DFT results

ordered CrMnFeGe0.5Si0.5 [P-4m2, no. 115] was studied in r2SCAN, where its Vzz(Mn) equals 1.97 ×10²¹ V/m², its ηQ(Mn) equals 0.49, its Mn NQCC (absolute value) equals 15.7 MHz, its highest Mn NQR frequency equals 4.52 MHz, its Vzz(Fe) equals 6.14 ×10²¹ V/m² and its ηQ(Fe) equals 0.28.
Ni5 V1 Zn4 [P4/mmm, no. 123] was studied in r2SCAN, where its Ni–Zn nearest-neighbor distance equals 2.49 Å and its V–Ni nearest-neighbor distance equals 2.53 Å.
Within r2SCAN, ScNi2Al [P63/mmc] is found to have a Vzz(Sc) of 5.43 ×10²¹ V/m², a ηQ(Sc) of 0.00, a Sc NQCC (absolute value) of 28.9 MHz, a highest Sc NQR frequency of 6.19 MHz, a Vzz(Ni) of -2.26 ×10²¹ V/m² and a ηQ(Ni) of 0.00.
B4 Mn5 Sc2 [Fmmm, no. 69] was studied in r2SCAN, where its net magnetic moment μ equals 0.81 μ_B/atom.
Within r²SCAN+rVV10 shifted to the HSE06 gap, C10H13ClN6O3 [P-1, no. 2] is found to have a zero-frequency electronic refractive index of 1.72, a high-frequency dielectric constant ε∞ of 2.96, a RI at 589 nm of 1.76, a long-wavelength Δn of 0.228, a birefringence at 589 nm of 0.266 and a constringence of 28.
Within r²SCAN+U, Na2LiVCl6 [R3] is found to have a magnetic polarization J of 0.11 T.
Cu2 Mn1 S1 Sn1 Te3 [Cm, no. 8] was studied in r²SCAN+rVV10 shifted to the HSE06 gap, where its zero-frequency electronic refractive index equals 3.33, its high-frequency dielectric constant ε∞ equals 11.1, its RI at 589 nm equals 3.23, its long-wavelength Δn equals 0.309, its birefringence at 589 nm equals 0.330 and its threshold energy for direct absorption of 1 per micrometer equals 0.91 eV.
Within r²SCAN+rVV10, Ba4 Bi1 O1 Sb1 [I4mm, no. 107] is found to have a calculated min. direct gap of 0.89 eV and a calculated band gap in the presence of spin-orbit coupling of 0.51 eV.